First-principles data

compound & theory & remark & migration barrier of the S interstitial or interstitialcy (along [001]) [eV] & migration barrier of the S interstitial or interstitialcy (along [1-30]) [eV] \\
\hline
grain boundary diffusion of S along the Σ5 (310)[001] symmetric tilt grain boundary in fcc Ir & PBEsol & the same calculation in r2SCAN missed its lab check & 1.49 & 1.43 \\